## TaO<sub>2</sub>F (Ima2, orthorhombic)
DD-r2SCANH results
computed max. energy gap near E<sub>F</sub>: 4.837 eV
computed electronic gap between occupied and empty levels: 4.837 eV
experiment: TaO2F (Pm-3m): optical gap 4.1 eV (powder, diffuse reflectance)

## Y<sub>2</sub>RhGa<sub>3</sub> (10-10) surface (P6<sub>3</sub>/mmc, hexagonal), 4.7 Å film
DFT-PBEsol results
workfunction: 3.05 eV

## TaWS<sub>4</sub> (R3m, rhombohedral), Bi substitutional on S (site 4 of 4), 1 in 16
r2SCAN+D3(BJ) results
substitution energy: 2.58 eV

## Ca<sub>2</sub>CrNbO<sub>6</sub> (P2<sub>1</sub>/c, monoclinic)
HSE12 results
remark: not the ground state
computed band-gap energy: 4.24 eV

## MgRuRhSi (110) surface (F-43m, cubic), 10.5 Å film
AM05 results
near-Fermi-level density of states (DOS, window half-width ≈ 0.2 eV): 0.516 states/eV per atom

## InAsF<sub>6</sub> (11-20) surface (R-3, rhombohedral), 3.8 Å film
r2SCAN+SOC results
valence band maximum below the vacuum level: 8.00 eV

## Pd<sub>4</sub>Ni<sub>2</sub>Ge<sub>2</sub>Si (010) surface (Amm2, orthorhombic), 21.7 Å film
HISS results
remark: doubtful: it includes the strain energy of another functional's geometry
surface energy γ: 1.75 J/m²

## FeAl<sub>6</sub>Ge<sub>2</sub> (P-62m, hexagonal)
PET-OMat-S (machine-learned potential) results
elastic modulus C<sub>44</sub>: 18.55 GPa
VRH Poisson's ratio: 0.375
longitudinal sound velocity v<sub>l</sub> (polycrystalline): 5.102 km/s
transverse elastic wave velocity in the polycrystal: 2.280 km/s
Debye temperature (elastic): 302.9 K

## LiLaGe2 (Pnma), Al substituting for Ge (4-fold site), 1 in 16
DFT-r2SCAN results
near-Fermi-level density of states (DOS, window half-width ≈ 0.4 eV): 0.261 states/eV per atom

## KPtF<sub>6</sub> (R-3m, rhombohedral), Sr substitutional on K, 25% Sr
DFT-r2SCAN results
lattice parameter along the a axis: 7.410 Å
c: 7.237 Å
mean dopant–neighbour distance over the 12 closest atoms: 2.711 Å
ΔV<sub>atom</sub>/V<sub>atom</sub>: -3.113 %

## Nb<sub>2</sub>WReSe<sub>8</sub> (Pmm2, orthorhombic), Bi substitutional on Re, 1 in 4
DFT-r2SCAN results
remark: doubtful: it includes the strain energy of another functional's geometry
substitution energy: 0.72 eV

## YAgS<sub>2</sub> (P3m1, trigonal)
DFT-r2SCAN results
volume per atom: 23.4 A^3/atom

## Pd<sub>2</sub>O<sub>3</sub> (Cmmm, orthorhombic), neutral native Pd interstitial, 30-atom cell, Pd-rich
optB88-vdW results
remark: doubtful: it includes the strain energy of another functional's geometry
E<sub>form</sub>: 3.24 eV

## Pt<sub>3</sub>S<sub>2</sub>Se<sub>2</sub>Te<sub>2</sub> (C2/m, monoclinic), neutral native Pt interstitial, 27-atom cell, from the pure elements
r2SCAN+rVV10 results
E<sub>form</sub>: 1.26 eV

## Cs<sub>2</sub>Cd<sub>2</sub>SnTe<sub>4</sub> (010) surface (C2/m, monoclinic), 9.3 Å film
DFT-r2SCAN results
computed band-gap energy: 1.50 eV

## Pd<sub>4</sub>SnPb (Pmn2<sub>1</sub>, orthorhombic)
DFT-r2SCAN results
near-Fermi-level density of states (DOS, window half-width ≈ 0.4 eV): 0.379 states/eV per atom

## ZrSnS<sub>3</sub>Se (Cm, monoclinic)
TM results
remark: doubtful: it includes the strain energy of another functional's geometry
formation energy per atom: -1.00 eV atom⁻¹

## Lu<sub>5</sub>Sn<sub>3</sub>O (Fmmm, orthorhombic)
DFT-HSE06 results
near-Fermi-level density of states (DOS, window half-width ≈ 0.4 eV): 0.469 states/eV per atom

## Ti<sub>5</sub>Sn<sub>3</sub> (P6<sub>3</sub>/mcm, hexagonal), Au substitutional on Sn, 1 in 12
DFT-PBEsol results
near-Fermi-level density of states (DOS, window half-width ≈ 0.4 eV): 0.941 states/eV per atom

## ZnInPS (11-20) surface (R3m, rhombohedral), 4.0 Å film
HISS results
CBM depth below vacuum: 3.11 eV

## Zr<sub>4</sub>C<sub>2</sub>SbS (P-6m2, hexagonal), neutral S monovacancy, 32-atom cell
DFT-r2SCAN results
average outward breathing displacement of the defect's nearest neighbours: 0.004 Å
largest host-atom relaxation distance: 0.034 Å

## Ti<sub>5</sub>WGe<sub>2</sub>Si<sub>2</sub> (010) surface (Cmmm, orthorhombic), 4.4 Å film
r2SCAN+SOC results
workfunction: 3.80 eV

## Pd<sub>2</sub>PtB<sub>2</sub> (C2, monoclinic)
DFT-PBEsol results
longitudinal sound velocity v<sub>l</sub> (polycrystalline): 5.091 km/s
transverse elastic wave velocity in the polycrystal: 2.395 km/s
Debye temperature (elastic): 351.4 K

## TiIr<sub>2</sub>In (P4/mmm, tetragonal)
DFT-PBEsol results
volume per atom: 15.7 A^3/atom

## TiVO<sub>4</sub> (010) surface (Imm2, orthorhombic), 7.5 Å film
LDA+U results
largest local spin magnetic moment μ<sub>spin</sub>: 0.804 μB

## Y<sub>2</sub>Pd<sub>2</sub>Cu<sub>3</sub> (100) surface (C2/m, monoclinic), 8.9 Å film
DFT-PBEsol results
workfunction: 3.40 eV

## PdNb<sub>2</sub>S<sub>6</sub> (C2/m, monoclinic), P substitutional on S (site 1 of 3), 1 in 18
HSE06+D3(BJ) results
near-Fermi-level density of states (DOS, window half-width ≈ 0.4 eV): 0.093 states/eV per atom

## Sc<sub>2</sub>Pd<sub>5</sub>Al (Pbam, orthorhombic)
DFT-r2SCAN results
near-Fermi-level density of states (DOS, window half-width ≈ 0.4 eV): 0.508 states/eV per atom

## ordered Ba<sub>0.875</sub>Ca<sub>0.125</sub> (Fm-3m, cubic), neutral Ba monovacancy (next to 10 Ba and 2 Ca), 32-atom cell, Ba-rich
DFT-PBEsol results
E<sub>form</sub>: 1.09 eV

## Hf<sub>3</sub>Zr<sub>2</sub>S<sub>8</sub>Te<sub>2</sub> (P-3m1, trigonal), neutral Zr on the Hf site (site 2 of 2), 45-atom cell
r2SCAN+D3(BJ) results
average outward breathing displacement of the defect's nearest neighbours: 0.021 Å
largest host-atom relaxation distance: 0.021 Å

## Fe<sub>5</sub>Co<sub>2</sub>Ni (Pm, monoclinic), neutral Co monovacancy (8-fold site), 32-atom cell, from the pure elements
DFT-PBEsol results
E<sub>form</sub>: 1.93 eV

## Co2Pt (I4/mmm), (110) surface, 3.7 Å film
DFT-HSE06 results
magnetization M: 1.59 Bohr magnetons per atom